Computed values

According to PBE0-D3(BJ) on r2SCAN+rVV10 geometries, the reaction Si-CH3 + CH3OH → Si-OCH3 + CH4 of one molecule with one Si-CH3 bond in organosilicate glass (SiCOH) with CH3/Si = 1 (Si22C22O33H66 model) (one bond chosen for a low TS, 1.84 Å long, coordination 3 O + 1 C at the attacked Si and 3 H + 1 Si at the leaving C, angles to the bond at that C 111°, 111°, 112°) (remark: the glass is a bond-switching model) has a calculated gamma-point energy gap of the simulation cell before exposure to the molecule of 7.60 eV, a calculated zone-center band gap of the supercell with the intact molecule next to the reaction site of 7.66 eV, a calculated gamma-point energy gap of the simulation cell at the TS geometry of 7.31 eV and a calculated Γ-point electronic gap of the cell in the reaction's final state of 7.67 eV.
According to PBE0-D3(BJ) on r2SCAN+rVV10 geometries, the reaction Sr-O + H2 → Sr-H + H-O of one molecule with one Sr-O bond in amorphous SrTiO3 (at one 2.47 Å bond picked for a low product, with the attacked Sr bonded to 8 O, and the leaving O to 1 Ti and 2 Sr at angles of 102° and 117° to the bond) (remark: a learned potential made the glass) has a calculated gamma-point energy gap of the simulation cell before exposure to the molecule of 5.65 eV and a calculated zone-center band gap of the supercell with the intact molecule next to the reaction site of 5.65 eV.
According to PBE0-D3(BJ) on r2SCAN+rVV10 geometries, the reaction Si-O + NH3 → Si-NH2 + H-O of one molecule with one Si-O bond in Zn2SiO4 (amorphous) (at a representative 1.61 Å Si–O bond, with the attacked Si coordinated by 4 O, and the leaving O by 1 Si and 2 Zn at 108° and 143° to that bond) (remark: a learned potential made the glass) has a calculated gamma-point energy gap of the simulation cell before exposure to the molecule of 4.85 eV and a calculated zone-center band gap of the supercell with the intact molecule next to the reaction site of 4.79 eV.
According to r2SCAN+rVV10, the reaction Si-N + HBr → Si-Br + H-N of one molecule with one Si-N bond in amorphous SiOCN with 11% H (modelled as Si40O40N18C10H14) (at one 1.69 Å bond picked for a low transition state, with the attacked Si bonded to 2 O and 2 N, and the leaving N to 1 H and 2 Si at angles of 117° and 135° to the bond) (remark: the glass is a bond-switching model) has a calculated gamma-point energy gap of the simulation cell before exposure to the molecule of 4.34 eV and a calculated zone-center band gap of the supercell with the intact molecule next to the reaction site of 4.34 eV.
At the PBE0-D3(BJ) on r2SCAN+rVV10 geometries level, the reaction Ta-O + H2S → Ta-SH + H-O of one molecule with one Ta-O bond in amorphous Ta2O5 (at one 1.87 Å bond picked as typical, with the attacked Ta bonded to 6 O, and the leaving O to 2 Ta at an angle of 135° to the bond) (remark: a learned potential made the glass) shows a calculated gamma-point energy gap of the simulation cell before exposure to the molecule of 5.48 eV.
According to PBE0-D3(BJ) on r2SCAN+rVV10 geometries, the reaction Ta-N + HBr → Ta-Br + H-N of one molecule with one Ta-N bond in Ta3N5 (amorphous) (one typical site with d(Ta–N) = 2.04 Å, CN(attacked Ta) = 5 N, CN(leaving N) = 4 Ta, ∠Ta–N–Ta = 97°, 98° and 140° to this bond) (remark: a learned potential made the glass) has a calculated gamma-point energy gap of the simulation cell before exposure to the molecule of 2.97 eV.
According to PBE0-D3(BJ) on r2SCAN+rVV10 geometries, the reaction La-O + NH3 → La-NH2 + H-O of one molecule with one La-O bond in amorphous La2Hf2O7 (at one 2.55 Å bond picked as typical, with the attacked La bonded to 8 O, and the leaving O to 1 Hf and 3 La at angles of 90°, 102° and 103° to the bond) (remark: a learned potential made the glass; a higher saddle may lie on the way) has a calculated gamma-point energy gap of the simulation cell at the TS geometry of 5.71 eV.
According to PBE0-D3(BJ) on r2SCAN+rVV10 geometries, the reaction Se-Se + CH3OH → Se-OCH3 + H-Se of one molecule with one Se-Se bond in GeSe2 (amorphous) (at one 2.38 Å bond picked for a low transition state, with the attacked Se bonded to 1 Ge and 1 Se, and the leaving Se to 1 Ge and 1 Se at an angle of 96° to the bond) (remark: a learned potential made the glass; a higher saddle may lie on the way) has a calculated gamma-point energy gap of the simulation cell at the TS geometry of 2.50 eV.